At the RPBE//r2SCAN+rVV10 level, the reaction GeH4(g) + H* → GeH3* + H2(g) (exchange with a surface group; the molecule's Ge atom gives one of its own H atoms to the leaving group, and takes the surface's) at a surface Si atom on Si(111) surface covered with adsorbed hydrogen (1.15 nm² cell) (remark: not checked against measurements; the saddle covers only part of the step) shows an activation barrier (from the adsorbed state) of 1.98 eV, a transition-state energy (relative to the separated reactants) of 2.07 eV, a reverse barrier (from the adsorbed products) of 2.13 eV and an overall barrier (largest rise from any state to a later one, desorption included) of 2.07 eV.

At the r2SCAN-D4/SMD//B3LYP-D4 with 12 explicit outer waters level, the reaction [Zn(H2O)6]²⁺ + C5H5N ⇌ [Zn(C5H5N)(H2O)5]²⁺ + H2O in aqueous solution (ligand, in any protonation state: pyridine) (remark: the same calculation in ωB97M-V/SMD missed its lab check; the method's mean absolute error on like measurements is 1.9 log units) shows a log10 of the binding constant at 25 °C of 3.1.

At the transition-state theory on r2SCAN+rVV10 level, bis(acetylacetonato)dicarbonylruthenium adsorbed on a full inhibitor layer of (dimethylamino)trimethylsilane (bound by SiMe3(NMe2) + H* → SiC3H9* + C2H7N; 2.8 per nm²), less one molecule per cell, on a-SiO2 with a surface OH coverage of 4.1 per nm² (1.45 nm² cell) (remark: not checked against measurements; crowded by its periodic images; one patch of a glass that a learned potential made; the slab has a lower form; with estimated vibrations) shows a Arrhenius activation energy of molecular desorption (250 °C) of 0.62 eV, a log10 of the prefactor of molecular desorption in s⁻¹ (250 °C) of 18.7, a log10 of the rate constant of molecular desorption in s⁻¹ (150 °C) of 11.3 and a log10 of the rate constant of molecular desorption in s⁻¹ (250 °C) of 12.7.

According to DFT-r2SCAN, an O atom (bonded to 4 Zn at 1.89 to 2.19 Å) in amorphous In-Ga-Zn oxide (In:Ga:Zn = 1:1:4) (defect-free, quenched sample 3) (remark: such values missed their lab check; a learned potential made the glass; the sign means little, as η is near 1) has a quadrupole coupling C_Q of ¹⁷O of -2.68 MHz and a field-gradient asymmetry η of 0.92.